{"compound": "HoBi2O4Cl", "space_group": "P4/mmm", "method": "Hartree-Fock", "total magnetic moment per atom [μB/atom]": 0.50}
{"compound": "Ni2O6TaV", "space_group": "R3", "method": "AM05", "total magnetic moment per atom [μB/atom]": 0.18}
{"compound": "Ir3MnO8", "space_group": "R-3m", "system": "-1% uniaxial strain along [11-20]", "method": "MS-B86bl", "total magnetic moment per atom [μB/atom]": 0.18}
{"compound": "Co3Ni5Sn4", "space_group": "P3m1", "method": "revTPSS", "remark": "doubtful", "total magnetic moment per atom [μB/atom]": 0.30}
{"compound": "MgNiGaO4", "space_group": "Imma", "system": "+0.5% biaxial strain in the (100) plane", "method": "BEEF-vdW", "total magnetic moment per atom [μB/atom]": 0.14}
{"compound": "AlGaNi6", "space_group": "P4/mmm", "method": "HSE", "total magnetic moment per atom [μB/atom]": 0.30}
{"compound": "Ba2CoS6U", "space_group": "Fm-3m", "method": "N12-SX", "total magnetic moment per atom [μB/atom]": 0.10}
{"compound": "CoRh3Ru4", "space_group": "Pm", "system": "+1.6% biaxial strain in the (001) plane", "method": "GGA-PBEsol", "total magnetic moment per atom [μB/atom]": 0.21}
{"compound": "FeNi4Pt4Ru", "space_group": "P4mm", "system": "+1.5% biaxial strain in the (110) plane, other dimensions held", "method": "GGA-PBEsol", "total magnetic moment per atom [μB/atom]": 0.64}
{"compound": "Ni2PdPt2Ru", "space_group": "P4/mmm", "method": "r²SCAN", "remark": "doubtful: the cells may be in different spin or electronic states, so their differences needn't come from the stated change", "total magnetic moment per atom [μB/atom]": 0.28}
{"compound": "fergusonite gadolinium niobate", "system": "-1% uniaxial strain along [010]", "method": "HSE", "total magnetic moment per atom [μB/atom]": 1.17}
{"compound": "Co2NiPt3", "space_group": "P3m1", "method": "MGGAC", "total magnetic moment per atom [μB/atom]": 0.94}